Computed values

LaAg2Zn [R-3m], (11-20) surface, 11.4 Å film
functional: PBEsol
surface energy: 1.0 J m-2

Zn<sub>7</sub>S<sub>4</sub>Te<sub>3</sub> [R3m]
functional: HSE06
computed widest DOS gap near the Fermi level E<sub>F</sub>: 1.146 eV
computed electronic gap between occupied and empty levels: 1.146 eV

Fe<sub>2</sub>CoPt<sub>3</sub> [P4/mmm], Ni substituting for Co, 25% Ni doping
functional: r²SCAN
mean density of states in a window of roughly ±0.4 eV centred on E<sub>F</sub>: 0.679 states/eV per atom
spin polarisation near the Fermi level: -56.40 %
net spin magnetization integrated over the cell: 37.04 μB
largest local magnetic moment (spin contribution): 3.289 μB

RuIr<sub>2</sub>Co [Cm], (010) slab, thickness t = 5.4 Å
functional: PBEsol
remark: doubtful
net magnetic moment μ: 0.6 μ_B/atom

PtPdCu<sub>2</sub> [Fm-3m], (110) slab, thickness t = 4.2 Å
functional: HSE06
mean density of states in a window of roughly ±0.2 eV centred on E<sub>F</sub>: 0.509 states/eV per atom

TaIr8 [I4/mmm], (110) surface, 11.6 Å film
functional: SevenNet-l3i5 (machine-learned potential)
surface energy: 2.4 J m-2

BeZnS<sub>2</sub> [I-42d], Cu substituting for Zn, substitution level 1/8
functional: HSE06
computed widest DOS gap near the Fermi level E<sub>F</sub>: 3.487 eV
computed electronic gap between occupied and empty levels: 0.000 eV
largest local magnetic moment (spin contribution): 0.332 μB

Fe<sub>6</sub>Co [R-3], (11-20) slab, thickness t = 10.5 Å
functional: PBEsol
surface energy: 3.1 J m-2

Rh<sub>2</sub>Ir<sub>5</sub>Pt [C222]
functional: PBEsol
mean density of states in a window of roughly ±0.4 eV centred on E<sub>F</sub>: 1.068 states/eV per atom
modulus of rigidity (Hill average): 208.0 GPa
polycrystalline Young's modulus (Hill): 521.8 GPa
highest Γ-point phonon frequency of the simulation cell: 227.2 cm^-1
formation energy referenced to the I4/mmm phases of RhPt<sub>3</sub> and RhIr<sub>3</sub>: 13.29 meV per atom
isotropic Poisson ratio (VRH): 0.254

Pd2Ni [I4/mmm], (001) surface, 5.4 Å film
functional: HSE06
remark: doubtful: the cells may be in different spin or electronic states, so their differences needn't come from the stated change
E<sub>vac</sub> − E<sub>F</sub>: 4.9 eV

Mg<sub>3</sub>Ag<sub>7</sub>Ga<sub>2</sub> [I4/mmm], neutral missing Mg atom (12-fold site), 24-atom cell, chemical potentials of the pure elements
functional: SevenNet-0 (machine-learned potential)
remark: doubtful: it relaxed to a cell whose proportions differ from the given one's by over 8%
defect formation enthalpy ΔH<sub>f</sub>: 1.5 eV

CsNbCl<sub>6</sub> [R-3m], Ti substituting for Nb, substitution level 1/4
functional: PBEsol
substitution energy E<sub>sub</sub>: 0.7 eV

Mn<sub>12</sub>Ge<sub>2</sub>SnSi [Fm-3]
functional: r²SCAN+rVV10
V/N: 15 Å³ per atom

Mg<sub>4</sub>IrRhSn<sub>2</sub> [P-6m2]
functional: r²SCAN+rVV10
mean density of states in a window of roughly ±0.4 eV centred on E<sub>F</sub>: 0.378 states/eV per atom

Rb<sub>2</sub>LaOsO<sub>6</sub> [Fm-3m]
functional: r²SCAN
V/N: 16 Å³ per atom

Ga<sub>4</sub>N<sub>3</sub>As [Cm], (010) slab, thickness t = 8.4 Å
functional: r²SCAN
computed energy gap: 0.9 eV